B2 MgY / HSE12+SOC / bulk modulus: 45 GPa; vs lab value: bulk modulus 42 GPa (Voigt average from measured stiffnesses)
Ba2MnZnO2SeS (space group P3m1) / MACE-MPA-0 (machine-learned potential) / bulk modulus: 51 GPa
ScPd5As (space group P4/mmm, #123) / r²SCAN / bulk modulus: 159 GPa
AgCuHgGeS4 (space group I-4, #82) / PET-MAD-S 1.6 (machine-learned potential) / bulk modulus: 63 GPa
Au5Cu3 (space group P4/mmm) / MACE-MPA-0 (machine-learned potential) / bulk modulus: 131 GPa
BaCd4GeSi2 (space group P4/mmm) / SevenNet-0 (machine-learned potential) / bulk modulus: 51 GPa
LaPt3Ge (space group P4mm, #99) / HSE / bulk modulus: 137 GPa
Hf2TiGe2 (space group P4/mbm, #127) / GGA-PBEsol / bulk modulus: 146 GPa
In2GaAl2Sb5 (space group I-4m2, #119) / r²SCAN / bulk modulus: 50 GPa
LaRhGa (space group P-62m) / MACE-MPA-0 (machine-learned potential) / bulk modulus: 83 GPa
Ga4SiC4 (space group P63mc, #186) / r²SCAN / bulk modulus: 157 GPa
Sr2Nb2O7 (strontium pyroniobate) (space group C2/m, #12) / GGA-PBEsol / bulk modulus: 84 GPa
Li2MnCl4 (space group I-42m, #121) / MACE-MPA-0 (machine-learned potential) / bulk modulus: 13 GPa
MgZnW2O8 (space group P2, #3) / CHGNet 0.3.0 (machine-learned potential) / bulk modulus: 111 GPa
NbCo3Si5 (space group I-4m2) / r²SCAN / bulk modulus: 193 GPa
Cd5Hg2Te7 (space group R3m, #160) / Stillinger-Weber (force field) / bulk modulus: 43 GPa